Calculations on Bi2In2SSeTe4 (space group Cm, No. 8) with LDA yield a volume of 28.9 Å³ per atom.
Calculations on CN (space group Pnnm) with PBEsol yield an energy of formation of 0.18 eV per atom.
With PBEsol, we obtain for a (100) film of Sr4Sb2N (about 10 Å thick (on the ordered crystal's own axes), with Bi for the outermost Sb) a work function of 3.59 eV.
Calculations on In4N8Sc3Y (space group R3m, No. 160) with HSE06 yield an energy of formation of -0.85 eV per atom.
With vdW-DF3-opt1, we obtain for beryllium diphosphide (space group C2/c, No. 15) (remark: doubtful: it includes the strain energy of another functional's geometry) an energy of formation of -0.37 eV per atom.
Calculations on ZrGa2-type Al2Ti with v2-sregTM yield a density of states within about 0.4 eV of the Fermi level of 0.477 states/eV per atom.
With HSE06, we obtain for Ba2LaO7Ti2 (space group I4/mmm, No. 139) a density of states within about 0.4 eV of the Fermi level of 0.224 states/eV per atom.
Calculations on Al2Fe7 (space group P-3m1, No. 164) with HISS yield a density of states within about 0.4 eV of the Fermi level of 0.251 states/eV per atom, a spin polarisation near the Fermi level of -5.05 % and a largest spin moment on one atom of 2.958 μB.
Calculations on a neutral Al-on-Co antisite (site 3 of 3) in Co5PtAl6 (space group Cmmm) (36-atom cell, from the pure elements) with HSE06 (remark: doubtful: it includes the strain energy of another functional's geometry) yield a defect formation energy of 0.75 eV.
With PBEsol, we obtain for a neutral Pd vacancy (14-fold site) in AlCaGa2Pd4 (space group R-3m, No. 166) (32-atom cell, from the pure elements) a defect formation energy of 1.77 eV.
Calculations on As4Ca3P2Sr3 (space group P-62m, No. 189) with r²SCAN+D3(BJ)-ATM yield a calculated widest gap near the Fermi level of 0.415 eV and a calculated gap between filled and empty levels of 0.415 eV.
With r2SCAN, we obtain for RhTa3 (space group Pm-3n, No. 223) a density of states within about 0.4 eV of the Fermi level of 0.597 states/eV per atom.
With HSE06, we obtain for SnHgS2 (space group P-1) (remark: doubtful: it includes the strain energy of another functional's geometry) an energy of formation of -0.23 eV per atom.
Calculations on an AtCaHO(010) slab (space group C2/m, No. 12) (10.4 Å film) with r2SCAN yield an ionization potential of 5.72 eV.
With r²SCAN+D3(BJ)-ATM, we obtain for a Cd5MgTe6(010) slab (space group Cm, No. 8) (6.9 Å film) an ionization potential of 5.63 eV.
With HSE06, we obtain for a Mg2RuSn(11-20) slab (space group P63/mmc, No. 194) (9.1 Å film) a density of states within about 0.2 eV of the Fermi level of 0.227 states/eV per atom.
Calculations on a neutral As vacancy in K3BiAs6Se12 (space group P-3) (44-atom cell, from the pure elements) with r2SCAN yield a defect formation energy of 1.57 eV.
With HSE06, we obtain for CoMgRuSi (space group F-43m, No. 216) (remark: doubtful: it includes the strain energy of another functional's geometry) an energy of formation of -0.33 eV per atom.
Calculations on Zn substituting for In (12-fold site) in NiIn4 (space group R-3m) (1 in 28) with r²SCAN+rVV10 yield a density of states within about 0.4 eV of the Fermi level of 0.426 states/eV per atom.
With OFR2, we obtain for a neutral native Ti interstitial in N2OTi6 (space group P-31m, No. 162) (27-atom cell) a density of states within about 0.4 eV of the Fermi level of 0.640 states/eV per atom.
Calculations on I6Li2Re (space group P-31m, No. 162) with LDA (remark: not the ground state) yield a largest spin moment on one atom of 2.020 μB.
Calculations on an AlMg2NaS4(100) slab (space group I-42m, No. 121) (6.0 Å film) with r²SCAN+rVV10 yield a calculated band gap of 2.56 eV.
With MACE-MPA-0 (machine-learned potential), we obtain for AuNbRu (space group Cmcm, No. 63) (remark: without LO-TO splitting) a top optical phonon of 189 cm⁻¹.
Calculations on B2Ga (space group P6/mmm, No. 191) with HSE06 yield a calculated band gap of 0.00 eV.